Relaxed structures from a DFT study of these cases:
- the reaction Ti(Me2amd)2* + H(Me2amd)(g) → Ti(Me2amd)3* + H* (on O) (Me2amd = N,N'-dimethylacetamidinate) at a top Ti atom (originally bonded to 5 O) on bare rutile TiO2(110)
- a top Ti atom (originally bonded to 5 O) carrying 2 Me2amd (the surface has 2 H on its O atoms; Me2amd = N,N'-dimethylacetamidinate) on bare rutile TiO2(110)
- a top Ti atom (originally bonded to 5 O) carrying 3 Me2amd (the surface has 3 H on its O atoms; Me2amd = N,N'-dimethylacetamidinate) on bare rutile TiO2(110)

They can include metastable forms and reference structures, such as a clean host or a free molecule. Learned potentials proposed many of the starting structures, and made any amorphous part.

A slab (C12H42N6O78Ti36), relaxed in r2SCAN+rVV10 with the first 54 atoms held:
174
Lattice="10.9719 0 0 3.3121 10.4601 0 0 0 30" pbc="T T F"
H 0.693 0.504 6
H 3.074 2.247 6
H 5.455 3.991 6
H 7.835 5.734 6
H 10.216 7.477 6
H 12.597 9.221 6
H 6.201 1.511 6.433
O 2.484 1.582 6.391
O 4.865 3.325 6.391
H 8.581 3.255 6.433
H 10.962 4.998 6.433
O 7.245 5.068 6.391
H 2.371 6.741 6.433
O 9.626 6.812 6.391
H 4.751 8.485 6.433
O 12.007 8.555 6.391
H 7.132 10.228 6.433
O 3.415 10.299 6.391
O 6.676 0.872 7.001
O 9.057 2.615 7.001
O 11.438 4.358 7.001
O 2.846 6.102 7.001
O 5.227 7.845 7.001
O 7.608 9.588 7.001
Ti 0 0 8.27
Ti 5.486 0 8.27
O 9.032 0.152 8.27
O 4.321 1.591 8.27
Ti 2.381 1.743 8.27
Ti 7.867 1.743 8.27
O 11.413 1.895 8.27
O 6.701 3.335 8.27
Ti 4.761 3.487 8.27
Ti 10.247 3.487 8.27
O 2.821 3.639 8.27
O 9.082 5.078 8.27
Ti 1.656 5.23 8.27
Ti 7.142 5.23 8.27
O 5.202 5.382 8.27
O 11.463 6.821 8.27
Ti 4.037 6.973 8.27
Ti 9.523 6.973 8.27
O 7.583 7.125 8.27
O 2.871 8.565 8.27
Ti 6.417 8.717 8.27
Ti 11.903 8.717 8.27
O 9.963 8.869 8.27
O 5.252 10.308 8.27
O 6.676 0.872 9.538
O 9.057 2.615 9.538
O 11.438 4.358 9.538
O 2.846 6.102 9.538
O 5.227 7.845 9.538
O 7.608 9.588 9.538
O 2.417 1.724 10.287
O 4.779 3.453 10.284
O 7.182 5.215 10.299
O 9.542 6.95 10.319
O 11.912 8.678 10.291
O 3.348 10.439 10.275
Ti 5.961 4.265 11.396
Ti 13.174 9.531 11.375
O 8.652 0.706 11.498
Ti 1.315 0.867 11.532
O 11.012 2.444 11.517
O 2.43 4.191 11.539
O 4.806 5.923 11.506
Ti 8.392 6.033 11.514
O 7.208 7.677 11.543
Ti 10.746 7.757 11.514
O 9.568 9.405 11.543
O 4.771 1.01 11.575
Ti 3.559 2.507 11.622
Ti 9.103 2.542 11.553
O 7.141 2.763 11.559
O 9.508 4.504 11.576
Ti 2.91 6.042 11.603
O 11.89 6.249 11.576
O 3.307 7.996 11.57
Ti 7.654 9.531 11.617
O 5.678 9.712 11.58
Ti 6.712 0.819 11.658
Ti 11.482 4.306 11.674
Ti 5.28 7.796 11.68
O 10.938 0.024 12.814
O 2.395 1.698 12.788
O 4.78 3.49 12.824
O 7.121 5.244 12.823
O 11.914 8.751 12.802
O 9.549 6.956 12.895
O 6.775 0.826 13.52
O 9.109 2.575 13.52
O 11.487 4.297 13.536
O 2.911 6.068 13.51
O 5.31 7.738 13.534
O 7.645 9.574 13.546
H 2.392 0.451 14.32
Ti 4.698 3.404 14.646
Ti 7.107 5.244 14.601
Ti 11.905 8.724 14.575
Ti 14.261 10.443 14.583
Ti 7.899 1.838 14.833
Ti 9.644 6.902 14.79
O 5.232 10.218 14.822
H 1.364 2.13 14.943
Ti 10.213 3.504 14.941
O 9.066 5.066 14.882
Ti 1.84 5.16 14.87
O 11.529 6.876 14.862
O 2.895 8.61 14.895
Ti 8.709 10.444 14.904
O 9.09 0.108 15
O 4.624 1.639 15.001
O 6.753 3.366 14.953
O 2.937 3.698 15.024
O 5.273 5.327 15.041
Ti 4.081 6.958 14.985
O 7.656 7.047 15.03
Ti 6.473 8.62 15.014
O 10.039 8.826 14.974
O 11.41 1.859 15.066
O 9.08 2.604 16.011
O 2.848 6.146 16.041
O 11.412 4.481 16.106
O 5.232 7.863 16.101
O 7.626 9.572 16.083
O 6.79 0.817 16.185
H 7.325 0.16 16.64
H 2.488 1.295 17.268
N 9.855 6.659 17.279
H 13.211 7.99 17.299
H 9.15 8.668 17.439
H 3.989 4.01 17.479
H 10.903 8.457 17.451
H 11.109 0.878 17.767
H 7.497 3.312 17.765
H 6.65 6.033 17.819
C 8.794 5.966 17.801
H 7.413 7.619 17.784
C 9.962 8.032 17.794
H 9.602 1.744 17.934
N 9.06 4.704 17.969
Ti 11.204 4.961 17.963
C 7.499 6.614 18.186
C 2.492 1.657 18.302
H 3.632 5.496 18.332
C 10.576 1.603 18.391
C 1.633 2.876 18.422
N 2.094 4.117 18.418
C 3.5 4.42 18.372
C 13.215 7.807 18.371
N 11.278 2.866 18.475
C 8.077 3.813 18.545
H 3.525 1.873 18.563
H 3.29 7.6 18.633
N 12.326 6.717 18.682
H 2.125 0.847 18.932
H 9.974 8.045 18.89
H 12.917 8.73 18.885
H 8.588 3.042 19.118
H 7.392 4.336 19.218
H 4.019 4.033 19.257
H 7.414 6.658 19.277
H 10.444 1.159 19.387
C 11.9 6.506 19.904
N 10.983 5.534 19.953
H 9.69 4.267 20.939
H 2.477 7.457 21.034
C 12.376 7.278 21.097
H 11.885 8.256 21.129
C 10.466 4.994 21.179
H 11.231 4.468 21.766
H 10.016 5.76 21.822
H 12.153 6.758 22.026

A slab (C12H42N6O78Ti36), relaxed in r2SCAN+rVV10 with the first 54 atoms held:
174
Lattice="10.9719 0 0 3.3121 10.4601 0 0 0 30" pbc="T T F"
H 0.693 0.504 6
H 3.074 2.247 6
H 5.455 3.991 6
H 7.835 5.734 6
H 10.216 7.477 6
H 12.597 9.221 6
H 6.201 1.511 6.433
O 2.484 1.582 6.391
O 4.865 3.325 6.391
H 8.581 3.255 6.433
H 10.962 4.998 6.433
O 7.245 5.068 6.391
H 2.371 6.741 6.433
O 9.626 6.812 6.391
H 4.751 8.485 6.433
O 12.007 8.555 6.391
H 7.132 10.228 6.433
O 3.415 10.299 6.391
O 6.676 0.872 7.001
O 9.057 2.615 7.001
O 11.438 4.358 7.001
O 2.846 6.102 7.001
O 5.227 7.845 7.001
O 7.608 9.588 7.001
Ti 0 0 8.27
Ti 5.486 0 8.27
O 9.032 0.152 8.27
O 4.321 1.591 8.27
Ti 2.381 1.743 8.27
Ti 7.867 1.743 8.27
O 11.413 1.895 8.27
O 6.701 3.335 8.27
Ti 4.761 3.487 8.27
Ti 10.247 3.487 8.27
O 2.821 3.639 8.27
O 9.082 5.078 8.27
Ti 1.656 5.23 8.27
Ti 7.142 5.23 8.27
O 5.202 5.382 8.27
O 11.463 6.821 8.27
Ti 4.037 6.973 8.27
Ti 9.523 6.973 8.27
O 7.583 7.125 8.27
O 2.871 8.565 8.27
Ti 6.417 8.717 8.27
Ti 11.903 8.717 8.27
O 9.963 8.869 8.27
O 5.252 10.308 8.27
O 6.676 0.872 9.538
O 9.057 2.615 9.538
O 11.438 4.358 9.538
O 2.846 6.102 9.538
O 5.227 7.845 9.538
O 7.608 9.588 9.538
O 2.415 1.719 10.281
O 4.781 3.466 10.277
O 7.179 5.223 10.297
O 9.542 6.961 10.316
O 11.912 8.689 10.292
O 3.341 10.449 10.274
Ti 5.963 4.267 11.404
Ti 13.183 9.555 11.392
O 8.65 0.71 11.516
O 11.005 2.447 11.53
O 2.426 4.202 11.53
O 4.799 5.926 11.515
Ti 8.387 6.045 11.51
O 7.204 7.687 11.549
Ti 10.758 7.774 11.507
Ti 1.314 0.87 11.574
O 4.767 1.008 11.572
Ti 3.544 2.517 11.601
Ti 9.1 2.548 11.56
O 7.136 2.762 11.553
O 9.508 4.51 11.571
Ti 2.906 6.051 11.556
O 11.886 6.251 11.569
O 3.3 7.987 11.552
O 9.556 9.41 11.554
Ti 7.647 9.544 11.57
O 5.686 9.716 11.564
Ti 6.704 0.826 11.674
Ti 11.473 4.313 11.665
Ti 5.272 7.806 11.688
O 2.389 1.734 12.774
O 4.787 3.482 12.816
O 7.123 5.252 12.819
O 11.911 8.752 12.803
O 3.327 10.432 12.815
O 9.537 6.969 12.887
O 6.758 0.833 13.532
O 9.08 2.588 13.522
O 11.479 4.309 13.532
O 2.89 6.074 13.51
O 5.277 7.77 13.536
O 7.6 9.596 13.567
Ti 4.711 3.413 14.638
Ti 7.098 5.294 14.607
Ti 11.899 8.744 14.586
Ti 3.37 10.411 14.62
Ti 7.896 1.839 14.849
H 1.357 2.061 14.774
Ti 9.611 6.933 14.765
Ti 5.399 0.01 14.936
Ti 10.194 3.502 14.936
Ti 1.78 5.117 14.877
O 9.055 5.083 14.887
Ti 3.971 6.885 14.892
O 11.487 6.87 14.875
O 2.849 8.545 14.939
Ti 6.438 8.794 14.91
O 9.081 0.09 15.027
O 4.646 1.662 15.044
O 11.396 1.869 14.984
O 6.752 3.383 14.974
O 2.938 3.714 14.998
O 5.246 5.346 14.998
O 7.605 7.077 15.022
O 10.014 8.842 14.986
O 5.071 10.057 15.082
O 9.086 2.6 16.02
O 2.823 6.126 16.035
O 11.402 4.459 16.112
O 7.59 9.597 16.082
O 6.785 0.817 16.21
O 5.237 7.738 16.22
H 7.346 0.149 16.619
H 4.764 8.402 16.734
H 2.473 1.316 17.086
H 13.227 7.924 17.338
H 4.016 4.083 17.402
N 9.877 6.607 17.358
H 10.878 8.433 17.465
H 9.122 8.597 17.484
H 11.184 0.87 17.645
H 7.386 7.495 17.74
H 7.519 3.261 17.826
C 9.957 7.989 17.84
H 9.667 1.693 17.918
H 6.677 5.894 17.928
C 8.82 5.902 17.856
N 9.1 4.639 18.015
Ti 11.226 4.932 17.99
C 2.564 1.657 18.123
C 7.513 6.532 18.224
C 10.662 1.553 18.327
H 3.614 1.883 18.296
C 1.697 2.857 18.345
C 3.542 4.426 18.33
N 11.345 2.823 18.445
N 2.14 4.104 18.387
H 3.664 5.505 18.362
C 13.201 7.796 18.418
C 8.132 3.736 18.598
N 12.337 6.689 18.739
H 3.268 7.635 18.741
H 2.266 0.829 18.767
H 9.991 8.032 18.935
H 12.851 8.733 18.871
H 8.659 2.947 19.131
H 4.084 3.986 19.176
H 10.581 1.059 19.305
H 7.478 4.244 19.313
H 7.457 6.666 19.31
N 11.044 5.439 19.996
C 11.956 6.418 19.963
H 9.824 4.115 21.006
H 13.194 7.86 20.978
C 10.648 4.796 21.217
C 12.471 7.081 21.203
H 11.459 4.199 21.658
H 12.947 6.336 21.845
H 11.647 7.515 21.775
H 10.307 5.509 21.978

A slab (C12H42N6O78Ti36), relaxed in r2SCAN+rVV10 with the first 54 atoms held:
174
Lattice="10.9719 0 0 3.3121 10.4601 0 0 0 30" pbc="T T F"
H 0.693 0.504 6
H 3.074 2.247 6
H 5.455 3.991 6
H 7.835 5.734 6
H 10.216 7.477 6
H 12.597 9.221 6
H 6.201 1.511 6.433
O 2.484 1.582 6.391
O 4.865 3.325 6.391
H 8.581 3.255 6.433
H 10.962 4.998 6.433
O 7.245 5.068 6.391
H 2.371 6.741 6.433
O 9.626 6.812 6.391
H 4.751 8.485 6.433
O 12.007 8.555 6.391
H 7.132 10.228 6.433
O 3.415 10.299 6.391
O 6.676 0.872 7.001
O 9.057 2.615 7.001
O 11.438 4.358 7.001
O 2.846 6.102 7.001
O 5.227 7.845 7.001
O 7.608 9.588 7.001
Ti 0 0 8.27
Ti 5.486 0 8.27
O 9.032 0.152 8.27
O 4.321 1.591 8.27
Ti 2.381 1.743 8.27
Ti 7.867 1.743 8.27
O 11.413 1.895 8.27
O 6.701 3.335 8.27
Ti 4.761 3.487 8.27
Ti 10.247 3.487 8.27
O 2.821 3.639 8.27
O 9.082 5.078 8.27
Ti 1.656 5.23 8.27
Ti 7.142 5.23 8.27
O 5.202 5.382 8.27
O 11.463 6.821 8.27
Ti 4.037 6.973 8.27
Ti 9.523 6.973 8.27
O 7.583 7.125 8.27
O 2.871 8.565 8.27
Ti 6.417 8.717 8.27
Ti 11.903 8.717 8.27
O 9.963 8.869 8.27
O 5.252 10.308 8.27
O 6.676 0.872 9.538
O 9.057 2.615 9.538
O 11.438 4.358 9.538
O 2.846 6.102 9.538
O 5.227 7.845 9.538
O 7.608 9.588 9.538
O 2.412 1.725 10.278
O 4.778 3.471 10.276
O 7.175 5.227 10.297
O 9.54 6.964 10.315
O 11.91 8.694 10.293
O 3.336 10.453 10.273
Ti 5.959 4.277 11.4
Ti 13.176 9.565 11.393
O 8.648 0.713 11.528
O 11.003 2.45 11.534
O 7.135 2.765 11.545
O 2.426 4.207 11.54
O 4.793 5.927 11.526
Ti 8.385 6.053 11.518
Ti 10.751 7.784 11.511
O 3.299 7.991 11.546
Ti 1.314 0.872 11.572
O 4.763 1.01 11.563
Ti 3.538 2.526 11.6
Ti 9.098 2.559 11.555
O 9.508 4.513 11.566
Ti 2.896 6.066 11.557
O 11.882 6.252 11.567
O 7.202 7.688 11.553
O 9.556 9.414 11.557
Ti 7.644 9.55 11.559
O 5.685 9.718 11.556
Ti 6.697 0.84 11.672
Ti 11.472 4.318 11.668
Ti 5.267 7.809 11.692
O 2.39 1.733 12.772
O 4.793 3.471 12.815
O 7.124 5.245 12.821
O 11.917 8.743 12.808
O 3.338 10.428 12.811
O 9.532 6.974 12.881
O 6.737 0.849 13.532
O 9.078 2.613 13.521
O 11.472 4.316 13.541
O 2.873 6.1 13.518
O 5.266 7.781 13.536
O 7.588 9.612 13.561
Ti 4.712 3.421 14.633
Ti 7.103 5.258 14.61
Ti 11.885 8.758 14.594
Ti 3.393 10.41 14.616
Ti 7.956 1.786 14.849
H 1.352 2.065 14.803
Ti 9.593 6.962 14.77
Ti 5.392 0.028 14.909
Ti 10.193 3.523 14.933
Ti 1.769 5.134 14.891
O 9.059 5.099 14.87
Ti 3.968 6.889 14.894
O 11.473 6.893 14.887
Ti 6.453 8.783 14.915
O 9.993 8.866 14.935
O 9.072 0.125 14.966
O 11.389 1.874 15.002
O 6.743 3.384 14.992
O 2.925 3.734 14.971
O 5.239 5.355 14.993
O 7.591 7.076 15.026
O 2.836 8.568 14.972
O 4.619 1.682 15.102
O 5.082 10.06 15.074
O 9.089 2.608 16.023
O 2.829 6.125 16.043
O 11.379 4.485 16.136
O 7.597 9.61 16.073
O 6.796 0.815 16.209
O 5.233 7.749 16.223
H 6.311 1.472 16.721
H 4.753 8.421 16.721
H 2.475 1.601 17.253
H 3.574 3.687 17.324
N 9.822 6.763 17.311
H 13.211 7.865 17.362
H 10.978 8.509 17.399
H 9.251 8.807 17.418
H 6.811 4.328 17.822
N 8.851 4.847 17.828
C 8.715 6.15 17.803
C 10.03 8.137 17.781
H 9.657 1.397 17.864
H 7.943 2.991 17.963
Ti 10.994 4.973 17.99
H 6.601 6.39 18.015
H 7.492 7.906 17.972
H 1.313 0.671 18.197
C 1.973 1.534 18.223
C 7.758 4.013 18.273
C 3.256 4.115 18.284
H 3.529 5.168 18.271
C 7.523 6.88 18.328
C 13.212 7.677 18.433
C 1.239 2.813 18.481
N 1.837 3.992 18.502
N 10.895 2.951 18.619
N 12.244 6.652 18.735
H 3.265 7.384 18.699
C 10.044 1.799 18.807
H 10.066 8.181 18.875
H 12.977 8.617 18.948
H 2.749 1.371 18.974
H 3.815 3.616 19.085
H 10.578 1.006 19.338
H 9.192 2.072 19.429
H 7.633 4.048 19.363
H 7.553 6.871 19.423
N 10.8 5.553 19.97
C 11.822 6.421 19.951
H 9.505 4.295 20.977
H 13.197 7.713 20.99
C 10.397 4.888 21.179
C 12.404 7.002 21.203
H 11.167 4.197 21.552
H 12.813 6.198 21.819
H 11.63 7.497 21.794
H 10.156 5.591 21.985

A slab (C12H42N6O78Ti36), relaxed in r2SCAN+rVV10 with the first 54 atoms held:
174
Lattice="10.9719 0 0 3.3121 10.4601 0 0 0 30" pbc="T T F"
H 0.693 0.504 6
H 3.074 2.247 6
H 5.455 3.991 6
H 7.835 5.734 6
H 10.216 7.477 6
H 12.597 9.221 6
H 6.201 1.511 6.433
O 2.484 1.582 6.391
O 4.865 3.325 6.391
H 8.581 3.255 6.433
H 10.962 4.998 6.433
O 7.245 5.068 6.391
H 2.371 6.741 6.433
O 9.626 6.812 6.391
H 4.751 8.485 6.433
O 12.007 8.555 6.391
H 7.132 10.228 6.433
O 3.415 10.299 6.391
O 6.676 0.872 7.001
O 9.057 2.615 7.001
O 11.438 4.358 7.001
O 2.846 6.102 7.001
O 5.227 7.845 7.001
O 7.608 9.588 7.001
Ti 0 0 8.27
Ti 5.486 0 8.27
O 9.032 0.152 8.27
O 4.321 1.591 8.27
Ti 2.381 1.743 8.27
Ti 7.867 1.743 8.27
O 11.413 1.895 8.27
O 6.701 3.335 8.27
Ti 4.761 3.487 8.27
Ti 10.247 3.487 8.27
O 2.821 3.639 8.27
O 9.082 5.078 8.27
Ti 1.656 5.23 8.27
Ti 7.142 5.23 8.27
O 5.202 5.382 8.27
O 11.463 6.821 8.27
Ti 4.037 6.973 8.27
Ti 9.523 6.973 8.27
O 7.583 7.125 8.27
O 2.871 8.565 8.27
Ti 6.417 8.717 8.27
Ti 11.903 8.717 8.27
O 9.963 8.869 8.27
O 5.252 10.308 8.27
O 6.676 0.872 9.538
O 9.057 2.615 9.538
O 11.438 4.358 9.538
O 2.846 6.102 9.538
O 5.227 7.845 9.538
O 7.608 9.588 9.538
O 2.418 1.72 10.276
O 4.78 3.464 10.275
O 7.176 5.221 10.293
O 9.543 6.962 10.311
O 11.912 8.692 10.292
O 3.336 10.448 10.272
Ti 5.949 4.282 11.402
Ti 13.184 9.553 11.396
O 8.645 0.707 11.522
O 11.011 2.453 11.514
O 7.138 2.761 11.55
O 2.421 4.202 11.523
O 4.793 5.923 11.519
Ti 8.386 6.042 11.511
O 7.203 7.685 11.549
Ti 10.744 7.793 11.507
Ti 1.313 0.871 11.567
O 4.77 1.01 11.577
Ti 3.543 2.517 11.604
Ti 9.082 2.543 11.559
Ti 11.483 4.312 11.57
O 9.516 4.517 11.564
Ti 2.888 6.068 11.592
O 11.881 6.245 11.564
O 3.299 7.986 11.55
O 9.565 9.418 11.558
Ti 7.637 9.545 11.616
O 5.688 9.714 11.562
Ti 6.695 0.833 11.663
Ti 5.276 7.799 11.686
O 2.386 1.733 12.768
O 4.779 3.486 12.809
O 7.12 5.245 12.812
O 11.925 8.735 12.81
O 3.337 10.429 12.807
O 9.529 6.985 12.869
O 6.749 0.842 13.549
O 9.095 2.591 13.5
O 11.497 4.303 13.529
O 2.873 6.084 13.524
O 5.27 7.766 13.536
O 7.602 9.589 13.569
Ti 4.691 3.42 14.633
Ti 7.12 5.213 14.604
Ti 11.914 8.719 14.598
Ti 3.396 10.408 14.614
Ti 10.191 3.53 14.654
Ti 9.568 6.989 14.749
O 9.077 5.075 14.794
H 1.358 2.065 14.858
Ti 3.993 6.871 14.889
O 11.484 6.865 14.883
Ti 6.469 8.786 14.92
O 10.011 8.831 14.94
Ti 5.42 0.065 15.008
O 9.108 0.094 14.998
Ti 7.808 1.647 14.977
O 4.562 1.677 15.035
O 11.384 1.872 14.992
O 6.75 3.373 14.956
O 2.916 3.745 14.99
Ti 1.745 5.143 14.952
O 5.25 5.35 14.997
O 7.614 7.055 15.038
O 2.858 8.545 14.967
O 5.089 10.051 15.085
O 9.119 2.624 16.047
O 6.774 0.812 16.13
O 11.318 4.457 16.135
O 2.843 6.115 16.057
O 7.598 9.587 16.104
O 5.243 7.733 16.225
H 4.757 8.414 16.705
H 9.607 2.537 16.912
N 9.822 6.766 17.304
H 11.201 8.331 17.409
H 1.768 0.876 17.512
H 3.147 2.677 17.513
H 9.525 8.863 17.452
H 6.514 4.723 17.64
H 13.259 7.558 17.621
H 7.445 3.239 17.72
N 8.604 4.97 17.689
H 3.157 4.424 17.771
C 8.649 6.282 17.773
C 10.212 8.089 17.794
Ti 10.737 4.825 17.899
C 7.404 4.262 18.083
H 6.599 6.755 18.111
H 7.661 8.159 18.07
C 2.834 3.474 18.196
C 1.209 1.037 18.441
H 9.035 1.032 18.407
C 11.641 2.434 18.442
N 10.32 2.743 18.411
N 1.403 3.504 18.388
C 7.585 7.123 18.39
H 0.413 0.296 18.495
C 2.294 7.172 18.638
N 12.172 6.248 18.813
H 3.273 6.694 18.776
H 10.267 8.11 18.889
C 9.39 1.832 19.071
H 3.347 3.331 19.156
H 7.26 4.259 19.172
H 1.908 0.877 19.266
H 13.189 8.017 19.334
H 8.511 2.379 19.403
H 7.68 7.067 19.48
N 10.58 5.248 19.947
H 9.84 1.371 19.955
C 11.697 5.981 20.004
H 9.054 4.177 20.84
C 10.02 4.606 21.105
H 2.43 6.558 21.172
C 12.327 6.438 21.287
H 10.648 3.784 21.479
H 11.913 7.404 21.592
H 9.853 5.304 21.933
H 12.133 5.727 22.089

A slab (C12H42N6O78Ti36), relaxed in r2SCAN+rVV10 with the first 54 atoms held:
174
Lattice="10.9719 0 0 3.3121 10.4601 0 0 0 30" pbc="T T F"
H 0.693 0.504 6
H 3.074 2.247 6
H 5.455 3.991 6
H 7.835 5.734 6
H 10.216 7.477 6
H 12.597 9.221 6
H 6.201 1.511 6.433
O 2.484 1.582 6.391
O 4.865 3.325 6.391
H 8.581 3.255 6.433
H 10.962 4.998 6.433
O 7.245 5.068 6.391
H 2.371 6.741 6.433
O 9.626 6.812 6.391
H 4.751 8.485 6.433
O 12.007 8.555 6.391
H 7.132 10.228 6.433
O 3.415 10.299 6.391
O 6.676 0.872 7.001
O 9.057 2.615 7.001
O 11.438 4.358 7.001
O 2.846 6.102 7.001
O 5.227 7.845 7.001
O 7.608 9.588 7.001
Ti 0 0 8.27
Ti 5.486 0 8.27
O 9.032 0.152 8.27
O 4.321 1.591 8.27
Ti 2.381 1.743 8.27
Ti 7.867 1.743 8.27
O 11.413 1.895 8.27
O 6.701 3.335 8.27
Ti 4.761 3.487 8.27
Ti 10.247 3.487 8.27
O 2.821 3.639 8.27
O 9.082 5.078 8.27
Ti 1.656 5.23 8.27
Ti 7.142 5.23 8.27
O 5.202 5.382 8.27
O 11.463 6.821 8.27
Ti 4.037 6.973 8.27
Ti 9.523 6.973 8.27
O 7.583 7.125 8.27
O 2.871 8.565 8.27
Ti 6.417 8.717 8.27
Ti 11.903 8.717 8.27
O 9.963 8.869 8.27
O 5.252 10.308 8.27
O 6.676 0.872 9.538
O 9.057 2.615 9.538
O 11.438 4.358 9.538
O 2.846 6.102 9.538
O 5.227 7.845 9.538
O 7.608 9.588 9.538
O 0.049 0.001 10.291
O 2.381 1.706 10.29
O 4.787 3.475 10.266
O 7.176 5.232 10.287
O 9.542 6.958 10.3
O 11.925 8.708 10.28
Ti 5.98 4.329 11.375
O 8.627 0.72 11.53
O 4.761 1.01 11.518
Ti 3.502 2.54 11.51
Ti 9.081 2.62 11.549
O 7.127 2.754 11.546
O 2.425 4.213 11.528
O 4.793 5.921 11.512
Ti 5.241 7.827 11.544
Ti 10.771 7.837 11.469
O 3.3 7.977 11.528
O 9.56 9.423 11.517
Ti 7.657 9.614 11.488
Ti 13.212 9.649 11.465
O 10.994 2.459 11.571
O 9.51 4.504 11.565
Ti 2.883 6.085 11.575
Ti 8.416 6.15 11.585
O 11.897 6.251 11.561
O 7.185 7.68 11.558
O 5.691 9.707 11.619
Ti 1.242 0.89 11.746
Ti 6.721 0.861 11.671
Ti 11.465 4.351 11.66
O 2.423 1.782 12.787
O 4.792 3.472 12.823
O 7.155 5.184 12.808
O 11.911 8.73 12.794
O 9.55 6.988 12.85
O 14.246 10.446 12.85
O 9.033 2.609 13.542
O 11.482 4.349 13.55
O 5.185 7.708 13.481
O 7.713 9.653 13.493
O 6.671 0.841 13.552
O 2.871 6.09 13.556
Ti 6.372 8.776 14.46
Ti 4.787 3.438 14.602
Ti 7.193 5.232 14.597
Ti 11.953 8.771 14.571
O 7.57 7.115 14.702
O 5.217 10.149 14.689
H 2.387 2.853 14.789
Ti 10.322 3.338 14.843
Ti 5.433 0.093 14.862
Ti 7.965 1.827 14.935
O 11.322 1.874 14.927
Ti 12.656 5.363 14.873
O 11.451 6.851 14.923
Ti 9.459 7.071 14.874
O 2.839 8.526 14.925
O 9.012 0.104 14.981
O 6.701 3.352 14.963
O 2.853 3.679 15.021
O 9.025 5.126 14.962
O 5.235 5.333 15.002
Ti 4.035 6.914 14.968
O 10.04 8.896 14.974
Ti 3.476 10.457 14.966
O 4.578 1.661 15.073
O 7.546 9.411 16.038
O 9.051 2.64 16.077
O 2.85 6.113 16.083
O 5.338 7.898 16.068
O 6.726 0.802 16.245
O 11.384 4.42 16.173
H 7.273 0.082 16.578
H 10.773 5.06 16.563
N 9.452 7.045 17.016
N 3.572 10.332 17.028
Ti 6.489 8.581 17.308
H 11.567 6.882 17.421
H 9.294 0.659 17.533
N 7.277 6.487 17.508
H 10.865 8.494 17.453
H 12.772 9.35 17.459
N 2.471 0.164 17.638
C 1.238 0.593 17.64
H 3.42 2.057 17.563
H 1.364 2.714 17.699
H 6.634 4.474 17.743
H 5.355 5.691 17.653
C 8.566 6.296 17.704
C 10.672 7.447 17.708
C 13.274 10.277 17.747
H 4.487 0.69 17.831
C 6.352 5.491 18.042
C 3.508 1.094 18.074
H 8.844 4.242 18.116
H 10.791 2.098 18.238
C 0.889 1.914 18.273
H 3.402 7.486 18.414
C 9.048 5.198 18.615
H 10.12 5.253 18.792
H 10.562 7.404 18.794
H 13.437 10.228 18.828
N 5.286 8.115 18.97
H 6.303 5.52 19.138
H 3.462 1.266 19.156
H 1.252 1.984 19.301
C 3.988 7.612 19.325
N 7.345 8.815 19.251
H 9.231 9.662 19.254
H 8.519 5.189 19.57
H 4.045 6.631 19.818
C 6.23 8.413 19.85
H 3.443 8.29 19.994
C 8.509 9.261 19.966
H 9.006 8.448 20.513
H 8.283 10.058 20.686
C 6.039 8.32 21.333
H 5.479 7.42 21.589
H 5.454 9.175 21.685
H 6.989 8.315 21.864
